Relaxed structures from a DFT study of the reaction Y-O + NH3 → Y-NH2 + H-O of one molecule with one Y-O bond in amorphous Y2Si2O7

They can include metastable forms, forms that only their symmetry keeps from distorting, and reference structures, such as a clean host or a free molecule. Many lattices were held, and may come from another functional. Learned potentials proposed many of the starting structures, and made any amorphous part.

A cell of the film after the reaction (3 H, 1 N, 70 O, 20 Si and 20 Y atoms), relaxed in r2SCAN+rVV10:
114
Lattice="11.3825 -0.0127 -0.055 -0.011 11.2241 0.1663 -0.0553 0.1671 11.233" pbc="T T T"
O 5.732 5.46 0.062
O 7.908 4.138 0.195
Si 7.348 5.685 0.206
O 1.465 6.579 0.237
O 3.071 2.692 0.285
Si 1.168 8.198 0.272
O 8.632 9.432 0.403
Y 9.92 3.143 0.503
O 10.943 8.41 0.539
Si 0.267 5.556 0.802
O 0.032 1.024 1.117
O 0.67 4.036 1.081
O 3.193 0.185 1.19
O 2.1 9.069 1.178
O 5.446 2.704 1.489
Y 4.435 9.558 1.568
O 6.069 11.193 1.605
O 7.741 6.174 1.721
O 4.231 7.269 1.692
Y 8.354 11.144 1.995
O 11.043 6.295 2.051
Y 9.268 7.672 2.22
Si 5.785 1.325 2.283
Y 2.242 3.188 2.388
Y 7.073 4.094 2.509
O 9.463 3.35 2.672
Y 1.329 10.627 2.654
O 2.693 5.36 2.774
O 10.306 9.78 2.761
O 7.245 1.736 2.909
Si 4.046 6.263 2.925
O 7.743 9.25 3.131
O 5.296 5.312 3.297
O 2.238 1.172 3.531
O 3.327 9.73 3.479
O 4.904 0.932 3.584
O 0.624 3.598 3.799
O 1.302 8.139 3.791
O 9.232 0.498 3.885
Si 10.415 3.625 3.985
Y 0.883 5.986 4.012
O 3.701 3.11 4.277
O 3.768 7.173 4.347
Si 10.185 10.448 4.255
Si 3.588 1.492 4.37
O 10.218 5.212 4.391
Si 2.746 8.527 4.366
O 8.523 7.211 4.459
Si 7.98 8.709 4.638
O 7.248 3.993 4.673
O 0.312 10.702 4.754
Y 7.862 1.871 5.078
O 9.882 2.843 5.327
Y 5.058 4.421 5.376
O 9.3 9.538 5.356
O 6.651 8.957 5.531
Y 8.633 5.342 5.801
O 3.545 0.939 5.88
O 2.824 8.983 5.909
O 1.202 6.145 6.115
O 6.794 0.317 6.259
O 6.149 6.163 6.338
Y 1.688 10.92 6.507
O 5.927 2.786 6.724
Y 4.303 7.671 6.832
Si 6.669 9.989 6.82
O 3.784 5.235 7.024
O 11.314 0.739 7.125
O 8.348 3.472 7.336
O 10.497 5 7.473
Si 0.659 5.54 7.459
O 0.539 9.19 7.521
O 5.28 9.729 7.597
Y 10.433 2.584 7.702
O 8.163 6.458 7.738
Y 9.955 10.313 7.747
Y 4.766 0.893 7.76
O 7.874 9.506 7.777
Si 6.878 3.309 7.916
Si 6.584 6.184 7.906
O 1.537 4.284 8.05
Si 3.19 4.369 8.268
N 2.934 10.818 8.428
O 8.901 0.984 8.484
O 3.857 2.907 8.481
O 2.922 7.768 8.492
Si 1.377 8.237 8.515
O 6.344 4.706 8.595
O 0.54 6.787 8.576
O 5.67 7.234 8.712
H 3.403 9.974 8.754
Y 9.733 6.544 9.173
H 2.308 11.098 9.179
O 6.761 2.371 9.254
O 9.723 8.761 9.409
Si 7.817 1.109 9.698
O 3.536 5.095 9.69
Y 6.867 8.982 9.768
O 10.886 2.357 9.932
O 6.718 11.152 9.854
O 1.228 8.885 9.995
O 1.681 0.903 10.313
O 4.443 1.112 10.26
O 7.878 6.938 10.406
O 10.696 10.903 10.365
H 5.179 0.494 10.508
Y 4.968 3.571 10.552
Y 4.052 7.038 10.584
Si 0.118 1.069 10.737
Si 9.96 9.526 10.806
O 10.381 5.479 10.909
O 5.022 8.959 10.856
Si 3.023 1.297 11.15
O 8.456 1.439 11.165

A cell of the film with the gas or its products, at a minimum along the reaction's path (3 H, 1 N, 70 O, 20 Si and 20 Y atoms), relaxed in r2SCAN+rVV10:
114
Lattice="11.1059 0.0941 0.065 0.0935 11.8725 0.4058 0.0668 0.4114 10.7812" pbc="T T T"
O 9.471 2.572 0.555
O 8.534 8.882 0.603
O 4.747 3.885 0.681
Si 3.131 4.039 0.656
O 8.645 6.15 0.781
O 11.107 7.199 0.887
O 4.287 10.054 1.045
O 2.252 2.724 1.054
Si 8.036 2.936 1.103
Si 10.243 5.83 1.15
O 0.709 0.489 1.153
O 6.894 1.796 1.15
Si 1.041 10.748 1.521
Si 5.104 11.39 1.494
Y 6.324 5.36 1.605
O 2.63 5.241 1.686
Si 3.108 6.828 1.721
O 6.669 11.075 1.761
O 10.875 9.883 1.898
O 4.697 6.99 2.097
Y 8.733 10.525 2.086
O 4.531 0.258 2.483
O 7.901 3.809 2.474
Y 2.394 1.013 2.666
O 10.282 5.494 2.698
O 2.228 7.809 2.672
O 2.177 10.676 2.669
O 9.055 0.611 2.809
Y 6.725 0.877 3.153
Y 0.116 7.438 3.251
O 9.067 8.644 3.341
O 5.222 4.776 3.491
O 7.327 6.505 3.465
O 0.177 1.992 3.664
O 3.287 2.777 3.768
Si 9.875 1.291 4.045
O 1.267 5.711 4.175
Si 8.271 7.586 4.235
Y 2.964 9.362 4.221
Si 4.685 3.503 4.275
Y 8.962 4.545 4.289
H 0.581 10.565 4.356
O 5.685 2.222 4.51
Y 5.265 6.828 4.539
N 0.388 9.581 4.539
H 10.475 9.641 4.46
O 5.092 9.159 4.569
O 7.213 10.867 4.567
O 8.783 2.258 4.816
Y 1.416 3.584 4.777
O 9.405 6.762 5.052
O 3.21 7.189 5.161
O 2.651 11.614 5.173
Si 6.43 9.715 5.331
O 7.302 8.292 5.361
Si 1.822 6.409 5.548
H 0.5 9.401 5.54
O 10.278 11.95 5.497
O 4.304 3.869 5.811
O 10.635 4.137 5.923
O 7.457 4.401 5.874
O 0.69 7.455 5.997
Y 4.229 1.619 6.213
O 1.948 2.126 6.417
O 2.036 5.093 6.486
O 5.55 6.181 6.645
O 2.435 9.509 6.635
Si 2.303 11.179 6.694
Y 7.877 2.412 6.92
O 6.109 10.073 6.878
Si 10.372 11.418 7.014
O 6.118 0.781 7.064
Si 6.842 5.307 7.078
Y 9.89 7.704 7.188
O 9.892 9.91 7.202
O 0.846 11.429 7.351
Si 10.761 4.321 7.514
O 9.479 0.662 7.556
Y 3.864 5.057 7.685
O 7.998 6.248 7.69
O 3.411 11.812 7.667
Si 2.038 2.381 8.016
O 9.4 3.631 8.126
O 10.774 5.83 8.146
O 2.886 7.088 8.072
Si 2.357 8.621 8.063
Si 6.329 11.123 8.113
O 3.642 2.77 8.214
O 6.305 4.152 8.151
O 0.862 3.508 8.337
O 0.825 8.464 8.697
O 7.812 10.93 8.772
O 7.673 1.628 9.115
O 3.249 9.478 9.066
O 1.663 1.349 9.191
O 5.388 10.749 9.344
Y 8.852 5.293 9.448
O 9.238 7.789 9.429
Si 8.68 12.172 9.373
Y 1.368 6.502 9.768
O 2.824 4.878 9.889
Y 3.293 11.577 9.878
Y 5.851 2.739 10.025
Y 10.71 9.622 10.391
Y 4.836 8.858 10.487
O 6.653 7.522 10.569
O 9.622 11.664 10.564
O 4.662 1.004 10.674
Y 0.451 2.63 10.674
Si 8.211 7.935 10.683
O 7.374 4.365 10.766
O 10.872 5.208 10.814
O 1.488 10.657 10.81
O 3.025 7.632 10.934

A cell of the film with the gas or its products, at a minimum along the reaction's path (3 H, 1 N, 70 O, 20 Si and 20 Y atoms), relaxed in r2SCAN+rVV10:
114
Lattice="11.1059 0.0941 0.065 0.0935 11.8725 0.4058 0.0668 0.4114 10.7812" pbc="T T T"
O 9.447 2.64 0.489
O 8.527 8.91 0.536
O 4.73 3.886 0.682
Si 3.115 4.041 0.674
O 8.643 6.157 0.766
O 11.088 7.21 0.825
O 0.649 0.523 1.127
O 6.902 1.788 1.123
O 2.23 2.735 1.093
Si 8.017 2.949 1.085
Si 10.244 5.832 1.125
O 4.267 10.085 1.095
Si 1.015 10.793 1.472
Si 5.085 11.419 1.537
Y 6.302 5.365 1.603
O 2.63 5.244 1.716
Si 3.108 6.834 1.704
O 10.873 9.881 1.836
O 6.649 11.083 1.802
Y 8.733 10.547 2.039
O 4.701 7.009 2.087
O 4.513 0.288 2.52
O 7.879 3.812 2.463
O 2.232 7.841 2.614
O 2.144 10.733 2.626
Y 2.351 1.034 2.684
O 10.281 5.487 2.667
O 9.05 0.63 2.77
Y 6.732 0.891 3.158
Y 11.168 7.698 3.173
O 8.973 8.646 3.227
O 5.192 4.798 3.497
O 7.318 6.497 3.518
O 0.192 1.978 3.654
O 3.287 2.782 3.812
Si 9.882 1.276 4.019
H 0.403 10.248 4.013
O 1.156 5.831 4.203
Si 8.267 7.627 4.221
Y 2.943 9.43 4.167
Si 4.696 3.518 4.298
Y 8.946 4.583 4.262
O 5.711 2.247 4.509
Y 5.247 6.862 4.528
N 0.585 9.383 4.519
O 5.112 9.151 4.584
Y 1.384 3.631 4.729
O 7.165 10.939 4.664
O 8.802 2.26 4.791
O 9.44 6.836 5.028
O 3.178 7.257 5.135
O 2.744 11.644 5.207
H 10.997 9.544 5.331
O 7.361 8.345 5.397
Si 6.415 9.735 5.376
O 10.267 11.898 5.433
Si 1.855 6.421 5.525
O 4.337 3.855 5.841
O 10.62 4.167 5.882
O 7.453 4.408 5.868
H 1.026 8.393 6.018
Y 4.164 1.575 6.138
O 0.77 7.47 6.24
O 1.907 2.163 6.376
O 2.067 5.111 6.443
O 5.527 6.185 6.618
O 2.496 9.492 6.705
Si 2.304 11.152 6.692
Y 7.829 2.389 6.855
O 6.056 10.039 6.93
O 6.073 0.775 7.034
Si 10.373 11.398 6.957
Si 6.804 5.298 7.063
Y 9.683 7.695 7.184
O 9.911 9.881 7.182
O 0.837 11.422 7.307
O 9.473 0.652 7.492
Si 10.718 4.33 7.475
Y 3.873 5.032 7.704
O 7.946 6.242 7.702
O 3.368 11.826 7.697
Si 2.004 2.393 7.98
O 9.362 3.629 8.074
O 6.257 4.165 8.146
O 10.714 5.851 8.084
O 2.942 7.089 8.105
Si 2.453 8.636 8.147
Si 6.306 11.135 8.122
O 3.609 2.758 8.191
O 0.838 3.544 8.293
O 7.816 10.934 8.719
O 0.919 8.509 8.767
O 7.662 1.63 9.062
O 3.344 9.503 9.128
O 1.621 1.379 9.17
Si 8.681 12.181 9.317
O 9.212 7.783 9.397
O 5.42 10.818 9.408
Y 8.839 5.251 9.45
Y 1.363 6.51 9.741
O 2.781 4.849 9.907
Y 3.304 11.624 9.89
Y 5.843 2.732 10.014
Y 10.711 9.651 10.329
O 9.618 11.687 10.517
O 6.649 7.521 10.575
Y 4.869 8.893 10.563
O 4.643 1.035 10.716
Y 0.453 2.669 10.652
Si 8.206 7.937 10.669
O 7.332 4.38 10.761
O 10.871 5.222 10.775
O 1.48 10.705 10.768
O 3.057 7.598 10.908

A cell of the film after the reaction (3 H, 1 N, 70 O, 20 Si and 20 Y atoms), relaxed in r2SCAN+rVV10:
114
Lattice="11.1059 0.0941 0.065 0.0935 11.8725 0.4058 0.0668 0.4114 10.7812" pbc="T T T"
O 9.434 2.661 0.46
O 8.529 8.903 0.54
O 4.724 3.88 0.689
Si 3.11 4.039 0.672
O 8.652 6.149 0.766
O 11.093 7.211 0.828
O 0.628 0.529 1.124
O 6.9 1.789 1.12
O 2.221 2.735 1.09
Si 8.008 2.956 1.077
Si 10.254 5.831 1.13
O 4.272 10.078 1.106
Si 1.009 10.801 1.46
Si 5.082 11.418 1.546
Y 6.297 5.366 1.602
O 2.623 5.246 1.708
Si 3.106 6.834 1.696
O 10.875 9.883 1.83
O 6.65 11.088 1.804
Y 8.736 10.55 2.029
O 4.698 7.005 2.087
O 4.511 0.279 2.533
O 7.878 3.816 2.456
O 2.233 7.845 2.603
O 2.152 10.747 2.6
Y 2.343 1.038 2.678
O 10.287 5.482 2.67
O 9.051 0.635 2.763
Y 6.736 0.889 3.159
Y 11.171 7.709 3.184
O 8.979 8.651 3.232
O 5.19 4.794 3.496
O 7.309 6.51 3.521
O 0.192 1.974 3.658
O 3.285 2.78 3.804
Si 9.878 1.275 4.018
H 0.357 10.259 3.996
Y 2.956 9.441 4.135
O 1.159 5.834 4.199
Si 8.268 7.631 4.223
Si 4.694 3.514 4.295
Y 8.944 4.582 4.26
O 5.71 2.245 4.507
Y 5.237 6.854 4.53
N 0.613 9.41 4.496
O 5.129 9.138 4.586
Y 1.385 3.635 4.726
O 7.162 10.946 4.677
O 8.797 2.261 4.787
O 9.436 6.825 5.025
O 3.173 7.27 5.133
O 2.754 11.641 5.207
O 7.39 8.357 5.419
H 11.085 9.544 5.358
Si 6.423 9.732 5.384
O 10.247 11.893 5.432
Si 1.853 6.428 5.521
O 4.329 3.848 5.837
O 10.621 4.168 5.876
O 7.454 4.408 5.87
Y 4.156 1.564 6.128
H 1.092 8.391 6.15
O 0.756 7.473 6.225
O 1.904 2.162 6.372
O 2.069 5.116 6.436
O 5.524 6.18 6.619
O 2.475 9.483 6.713
Si 2.298 11.147 6.687
Y 7.821 2.386 6.853
O 6.049 10.035 6.937
O 6.07 0.772 7.029
Si 10.366 11.396 6.957
Si 6.8 5.291 7.067
Y 9.66 7.694 7.175
O 9.918 9.877 7.194
O 0.832 11.431 7.294
O 9.47 0.65 7.495
Si 10.715 4.33 7.47
Y 3.871 5.024 7.702
O 7.937 6.233 7.717
O 3.361 11.818 7.695
Si 2 2.392 7.975
O 9.362 3.623 8.069
O 6.245 4.15 8.138
O 10.708 5.85 8.08
O 2.947 7.09 8.103
Si 6.304 11.136 8.123
O 3.606 2.749 8.189
Si 2.468 8.637 8.163
O 0.839 3.548 8.287
O 7.815 10.931 8.715
O 0.933 8.51 8.777
O 7.653 1.626 9.061
O 3.364 9.507 9.131
O 1.614 1.38 9.166
Si 8.675 12.178 9.318
O 9.214 7.781 9.398
O 5.424 10.833 9.417
Y 8.85 5.241 9.457
Y 1.365 6.506 9.738
O 2.786 4.845 9.902
Y 3.306 11.629 9.89
Y 5.834 2.728 10.014
Y 10.71 9.645 10.326
O 9.607 11.685 10.523
Y 0.447 2.673 10.646
O 6.654 7.517 10.585
Y 4.881 8.896 10.571
O 4.632 1.035 10.731
Si 8.212 7.929 10.672
O 7.316 4.386 10.755
O 10.886 5.222 10.78
O 1.473 10.714 10.755
O 3.066 7.597 10.899

A cell of the film with the gas or its products, at a minimum along the reaction's path (3 H, 1 N, 70 O, 20 Si and 20 Y atoms), relaxed in r2SCAN+rVV10:
114
Lattice="11.3825 -0.0127 -0.055 -0.011 11.2241 0.1663 -0.0553 0.1671 11.233" pbc="T T T"
O 8.549 1.206 -0.006
O 5.809 5.33 0.115
O 7.984 4.024 0.25
Si 7.431 5.572 0.208
O 2.978 2.615 0.255
O 1.529 6.526 0.353
Si 1.215 8.134 0.377
O 8.642 9.334 0.467
Y 9.991 3.085 0.56
O 10.996 8.374 0.642
Si 0.306 5.486 0.828
O 0.159 0.933 1.168
O 0.72 3.978 1.171
O 2.134 9.057 1.248
O 3.096 0.27 1.328
Y 4.428 9.586 1.523
O 5.248 2.69 1.705
O 7.79 6.087 1.729
O 4.241 7.207 1.736
O 5.976 11.208 1.761
Y 8.224 11.082 2.003
O 11.045 6.218 2.074
Y 9.258 7.586 2.277
Y 2.306 3.022 2.427
Si 5.694 1.318 2.462
Y 7.078 4.055 2.55
O 9.478 3.342 2.729
Y 1.352 10.553 2.738
O 2.777 5.208 2.791
O 10.196 9.7 2.778
O 7.2 1.745 2.961
Si 4.086 6.183 2.955
O 7.536 9.176 3.088
O 5.337 5.256 3.373
O 3.41 9.631 3.485
O 9.223 0.516 3.818
O 4.922 0.921 3.843
O 0.651 3.506 3.821
O 1.343 8.087 3.834
O 2.228 0.894 4.013
Si 10.444 3.604 4.03
Y 0.978 5.889 3.982
Si 10.049 10.396 4.242
O 3.772 7.071 4.388
Si 2.809 8.456 4.39
O 3.616 3.016 4.516
O 10.281 5.205 4.452
O 8.378 7.176 4.466
Si 7.767 8.663 4.593
Si 3.617 1.407 4.703
O 7.261 3.958 4.728
O 0.161 10.522 4.84
Y 7.89 1.845 5.115
O 9.047 9.56 5.27
O 9.898 2.835 5.375
Y 5.078 4.377 5.449
O 6.508 8.914 5.608
Y 8.634 5.301 5.84
O 2.87 8.96 5.929
H 10.691 6.875 5.977
O 1.282 5.99 6.094
O 3.614 0.843 6.239
H 9.624 8.083 6.176
O 6.925 0.277 6.344
O 6.198 6.106 6.388
Y 1.627 10.941 6.354
N 10.345 7.553 6.661
H 11.162 8.177 6.712
O 6.009 2.704 6.784
Y 4.421 7.703 6.877
Si 6.713 9.961 6.899
O 3.862 5.266 7.114
O -0.015 0.731 7.191
O 8.409 3.458 7.421
Si 0.807 5.445 7.495
O 10.652 4.892 7.567
O 0.821 9.325 7.707
O 5.318 9.791 7.724
Y 10.506 2.583 7.765
O 8.187 6.28 7.806
O 7.947 9.399 7.779
Y 10.004 10.351 7.945
Si 6.935 3.271 7.98
Si 6.609 6.094 7.969
Y 5.018 0.881 8.083
O 1.667 4.182 8.076
Si 3.301 4.342 8.329
O 8.999 0.999 8.541
O 4.003 2.9 8.517
O 0.783 6.735 8.578
O 3.116 7.875 8.596
Si 1.554 8.214 8.632
O 6.334 4.629 8.658
O 5.746 7.197 8.751
Y 9.857 6.531 9.074
O 6.794 2.28 9.288
O 9.774 8.717 9.493
Si 7.894 1.058 9.747
O 3.579 5.044 9.773
Y 6.975 8.888 9.833
O 6.883 11.052 9.797
O 10.963 2.28 10.002
O 1.286 8.804 10.103
O 4.347 0.965 10.242
O 1.702 0.684 10.264
O 7.974 6.813 10.407
O 10.672 10.848 10.424
Y 4.903 3.42 10.651
Y 4.172 6.962 10.662
Si 0.191 0.973 10.779
O 10.49 5.419 10.868
Si 9.991 9.453 10.907
O 5.181 8.841 10.962
Si 3.013 1.197 11.117

A cell of the film with the gas or its products, at a minimum along the reaction's path (3 H, 1 N, 70 O, 20 Si and 20 Y atoms), relaxed in r2SCAN+rVV10:
114
Lattice="11.3825 -0.0127 -0.055 -0.011 11.2241 0.1663 -0.0553 0.1671 11.233" pbc="T T T"
O 5.811 5.318 0.137
Si 7.429 5.545 0.232
O 2.994 2.609 0.276
O 7.977 3.993 0.267
O 1.515 6.47 0.368
Si 1.196 8.081 0.4
O 8.637 9.316 0.399
O 10.945 8.257 0.545
Y 9.997 3.027 0.579
Si 0.308 5.447 0.896
O 0.203 0.969 1.172
O 0.721 3.939 1.213
O 3.097 0.232 1.304
O 2.044 9.009 1.332
Y 4.401 9.56 1.52
O 5.247 2.671 1.716
O 7.803 6.061 1.749
O 4.226 7.192 1.737
O 5.956 11.179 1.76
Y 8.203 11.051 1.936
O 11.068 6.21 2.129
Y 9.267 7.578 2.256
Y 2.32 3.016 2.449
Si 5.687 1.292 2.463
Y 7.082 4.026 2.555
O 9.485 3.33 2.734
O 10.216 9.677 2.745
Y 1.351 10.577 2.736
O 2.769 5.207 2.829
O 7.197 1.712 2.948
Si 4.086 6.174 2.967
O 7.55 9.142 3.049
O 5.345 5.249 3.374
O 3.392 9.626 3.487
O 9.282 0.574 3.682
O 4.922 0.901 3.848
O 0.663 3.477 3.852
O 1.339 8.056 3.916
O 2.239 0.904 4.013
Si 10.453 3.568 4.037
Y 0.973 5.87 4.051
Si 10.048 10.44 4.175
O 3.798 7.075 4.397
Si 2.818 8.451 4.408
O 3.641 3.016 4.52
O 10.287 5.164 4.472
O 8.446 7.221 4.501
Si 7.773 8.691 4.58
Si 3.629 1.409 4.711
O 7.286 3.922 4.726
O 0.144 10.505 4.837
Y 7.903 1.8 5.086
O 8.984 9.698 5.223
O 9.899 2.791 5.376
Y 5.111 4.365 5.455
H 11.159 8.522 5.646
O 6.484 8.921 5.559
H 9.801 7.657 5.715
Y 8.666 5.251 5.853
O 2.9 8.961 5.942
O 3.618 0.859 6.248
O 1.306 5.992 6.163
O 6.872 0.272 6.325
N 10.559 8.008 6.305
O 6.268 6.083 6.387
Y 1.654 10.938 6.359
H 11.183 7.234 6.522
O 6.037 2.721 6.795
Y 4.431 7.667 6.87
Si 6.665 9.951 6.871
O 11.337 0.649 7.075
O 3.894 5.244 7.109
O 8.448 3.455 7.432
O 10.642 4.92 7.589
Si 0.807 5.438 7.551
O 7.888 9.365 7.745
O 5.273 9.778 7.697
Y 10.024 10.11 7.658
Y 10.494 2.479 7.763
O 8.281 6.369 7.784
O 0.926 9.374 7.768
Si 6.971 3.279 7.986
Si 6.697 6.124 7.961
Y 5.042 0.88 8.085
O 1.686 4.202 8.141
Si 3.332 4.34 8.337
O 9.012 0.905 8.494
O 4.029 2.897 8.519
O 0.707 6.777 8.587
O 3.119 7.759 8.579
O 6.433 4.662 8.666
O 5.789 7.199 8.733
Si 1.584 8.211 8.651
Y 9.858 6.472 9.212
O 6.831 2.275 9.279
O 9.792 8.704 9.416
Si 7.915 1.013 9.692
O 3.624 5.028 9.78
Y 6.969 8.896 9.814
O 6.842 11.053 9.755
O 10.959 2.251 9.996
O 1.725 0.701 10.244
O 1.417 8.765 10.153
O 4.371 0.985 10.251
O 7.972 6.789 10.429
O 10.731 10.814 10.502
Y 4.926 3.398 10.663
Y 4.18 6.949 10.657
Si 0.215 0.958 10.781
Si 9.993 9.433 10.841
O 10.466 5.36 10.959
O 5.171 8.835 10.953
Si 3.027 1.198 11.114
O 8.5 1.325 11.186

A cell of the film after the reaction (3 H, 1 N, 70 O, 20 Si and 20 Y atoms), relaxed in r2SCAN+rVV10:
114
Lattice="11.3825 -0.0127 -0.055 -0.011 11.2241 0.1663 -0.0553 0.1671 11.233" pbc="T T T"
O 7.999 4.105 0.097
O 5.861 5.411 0.119
O 3.079 2.562 0.21
Si 7.486 5.663 0.176
O 1.613 6.53 0.183
Si 1.142 8.1 0.331
O 8.489 9.426 0.335
Y 9.947 3.162 0.424
O 10.898 8.221 0.621
Si 0.431 5.436 0.664
O 0.777 3.909 0.934
O 2.072 9.039 1.165
O 3.195 0.206 1.295
O 0.55 1.214 1.319
O 5.34 2.715 1.633
Y 4.475 9.539 1.583
O 7.931 6.082 1.711
O 4.236 7.195 1.733
O 5.964 11.229 1.736
O 11.295 6.115 1.979
Y 8.164 11.057 1.981
Y 2.19 2.878 2.283
Si 5.696 1.343 2.435
Y 7.083 4.071 2.52
O 9.43 3.398 2.567
O 2.81 5.095 2.614
Y 9.522 7.246 2.595
O 10.109 9.617 2.712
Y 1.397 10.555 2.695
Si 4.065 6.103 2.885
O 7.186 1.742 2.996
O 7.41 9.209 3.092
O 5.35 5.255 3.352
O 3.325 9.556 3.481
O 9.291 0.556 3.728
O 0.59 3.555 3.675
O 4.863 0.956 3.779
Si 10.39 3.719 3.846
O 1.243 8.02 3.806
Y 1.128 5.787 3.947
O 2.206 0.909 3.977
Si 10.037 10.389 4.145
O 10.21 5.368 4.157
O 3.612 6.935 4.322
Si 2.712 8.365 4.368
O 3.578 3.057 4.525
O 8.334 7.201 4.544
Si 7.708 8.689 4.569
Si 3.587 1.451 4.676
O 7.294 3.999 4.71
O 0.154 10.449 4.75
Y 7.926 1.879 5.113
O 9.866 3.051 5.244
O 9.006 9.622 5.215
Y 5.1 4.386 5.434
O 6.465 8.92 5.609
Y 8.816 5.257 5.879
O 2.827 8.859 5.904
O 1.205 5.876 6.053
O 3.593 0.834 6.193
H 9.37 7.752 6.267
Y 1.623 10.917 6.276
O 7.021 0.226 6.364
O 6.132 6.158 6.389
H 10.988 7.69 6.359
O 6.024 2.664 6.712
O 11.276 0.657 6.943
Y 4.41 7.686 6.897
N 10.139 7.719 6.929
Si 6.692 9.926 6.919
O 3.821 5.26 7.097
O 8.437 3.316 7.348
Si 0.752 5.395 7.478
Y 9.935 10.082 7.452
O 10.607 4.832 7.585
O 0.865 9.344 7.654
O 5.275 9.79 7.711
Y 10.521 2.436 7.826
O 8.152 6.115 7.838
O 7.869 9.267 7.822
Si 6.954 3.219 7.916
Y 5.022 0.874 8.048
Si 6.566 6.053 7.954
O 1.641 4.163 8.099
Si 3.283 4.319 8.312
O 3.996 2.879 8.471
O 0.776 6.724 8.506
Si 1.55 8.193 8.545
O 9.085 0.838 8.587
O 6.291 4.558 8.583
O 3.107 7.89 8.647
O 5.722 7.148 8.776
Y 9.822 6.62 9.005
O 6.84 2.249 9.229
O 10.062 9.019 9.526
H 11.108 8.996 9.534
Si 7.915 0.997 9.71
O 6.822 11.063 9.719
O 3.604 5.011 9.757
Y 6.841 8.924 9.861
O 11.011 2.21 10.047
O 1.077 8.78 10.014
O 4.418 0.94 10.184
O 1.759 0.652 10.277
O 8.008 6.947 10.394
Y 4.981 3.425 10.6
Y 4.121 6.932 10.679
O 10.543 5.463 10.766
O 5.043 8.865 10.945
Si 0.339 1.043 10.957
Si 3.113 1.144 11.086
Si 9.943 9.556 11.117
O 10.781 10.905 11.117
O 8.452 1.386 11.206

A cell of the film with the gas or its products, at a minimum along the reaction's path (3 H, 1 N, 70 O, 20 Si and 20 Y atoms), relaxed in r2SCAN+rVV10:
114
Lattice="11.1059 0.0941 0.065 0.0935 11.8725 0.4058 0.0668 0.4114 10.7812" pbc="T T T"
O 4.925 4.086 0.383
Si 3.3 4.055 0.504
O 9.701 2.472 0.593
O 8.544 9.113 0.567
O 0.11 7.226 0.742
O 8.722 6.395 0.756
O 2.577 2.662 0.969
O 0.905 0.505 1.137
Si 10.305 5.998 1.114
O 7.05 2.01 1.242
Si 8.336 3.01 1.164
O 3.949 11.862 1.167
Y 6.528 5.45 1.547
O 2.696 5.165 1.594
Si 3.184 6.749 1.727
Si 1.041 10.75 1.657
O 4.665 9.505 1.813
O 6.689 11.28 1.787
O 10.788 10.001 1.94
Si 5.109 11.051 2.007
O 4.748 6.791 2.189
O 8.209 3.967 2.446
Y 8.661 10.433 2.385
Y 2.695 0.86 2.531
O 2.319 7.788 2.629
O 9.07 0.652 2.717
O 10.357 5.681 2.661
O 2.019 10.566 2.93
Y 6.869 0.954 3.244
O 5.482 4.459 3.158
Y 0.172 7.54 3.27
O 9.146 8.526 3.335
O 4.824 11.743 3.489
O 11.074 2.474 3.558
O 7.334 6.553 3.565
O 3.463 2.587 3.846
Si 9.905 1.393 3.909
O 1.387 5.739 4.033
Y 3.388 9.293 4.067
Si 4.821 3.483 4.202
Y 9.144 4.567 4.279
Si 8.364 7.543 4.329
Y 5.258 6.446 4.522
O 7.378 10.789 4.519
Y 1.47 3.637 4.6
O 5.446 8.871 4.643
O 8.687 2.182 4.724
O 5.825 2.296 4.752
O 9.524 6.678 5.057
O 3.311 7.23 5.117
O 2.806 11.674 5.208
O 10.587 12.05 5.226
O 4.318 4.426 5.407
Si 1.871 6.512 5.388
Si 6.66 9.636 5.408
O 0.758 7.701 5.557
O 7.746 8.39 5.591
O 10.726 4.174 5.821
O 7.47 4.565 5.774
Y 4.075 1.401 5.933
O 1.723 2.051 6.175
O 1.98 5.251 6.415
O 2.56 9.498 6.61
Si 2.302 11.13 6.641
Y 7.743 2.48 6.748
O 5.622 6.327 6.724
Si 10.421 11.474 6.726
O 9.831 10.011 6.847
O 6.156 10.114 6.886
O 6.024 0.801 7.043
Si 6.94 5.452 7.043
Y 9.951 7.886 7.03
O 9.428 0.724 7.176
O 0.833 11.361 7.271
Si 10.74 4.434 7.4
Y 3.853 5.18 7.544
O 3.46 2.948 7.645
O 8.08 6.421 7.623
Si 1.897 2.424 7.735
O 3.341 11.817 7.682
O 9.318 3.853 7.966
O 10.851 5.96 8.024
O 6.427 4.253 8.09
O 2.922 7.146 8.072
Si 2.428 8.683 8.054
Si 6.327 11.176 8.125
O 0.772 3.526 8.209
O 0.865 8.552 8.614
O 7.836 11.011 8.726
H 4.151 2.197 8.763
O 7.857 1.697 8.95
O 1.72 1.454 9.027
O 3.287 9.51 9.124
Si 8.846 12.237 9.1
H 5.174 0.851 9.32
Y 9.007 5.561 9.345
O 9.277 8.009 9.37
O 5.402 10.875 9.439
N 4.637 1.698 9.542
O 2.78 4.826 9.785
Y 1.441 6.578 9.751
Y 3.134 11.6 9.869
Y 6.396 3.041 9.981
O 9.982 11.769 10.103
Y 10.76 9.744 10.374
H 4.189 1.633 10.465
O 6.71 7.684 10.546
Si 8.26 8.151 10.642
Y 4.886 8.931 10.615
Y 0.656 2.682 10.652
O 7.782 4.511 10.796
O 10.883 5.332 10.783
O 3.181 7.589 10.934
O 1.592 10.56 11
